## Ni5ZnSb in P4/mmm
r2SCAN results
elastic tensor component C11: 203 GPa
elastic tensor component C12: 124 GPa
elastic tensor component C13: 149 GPa
elastic tensor component C33: 239 GPa
elastic tensor component C44: 97.1 GPa
elastic tensor component C66: 94.0 GPa

## monoclinic Gd2B5 in P2_1/c
r2SCAN results
elastic tensor component C11: 331 GPa
elastic tensor component C12: 19.8 GPa
elastic tensor component C13: 27.8 GPa
elastic tensor component C22: 322 GPa
elastic tensor component C23: 56.8 GPa
elastic tensor component C33: 293 GPa

## triclinic C22H20Ag2F6N4O6S2 in P-1
r2SCAN+rVV10 results
elastic tensor component C11: 18.2 GPa
elastic tensor component C12: 11.8 GPa
elastic tensor component C13: 12.0 GPa
elastic tensor component C22: 27.3 GPa
elastic tensor component C23: 18.2 GPa
elastic tensor component C33: 34.8 GPa

## orthorhombic Ti6Fe5Ir in Immm
r2SCAN results
elastic tensor component C44: 80.8 GPa
elastic tensor component C55: 84.9 GPa
elastic tensor component C66: 78.9 GPa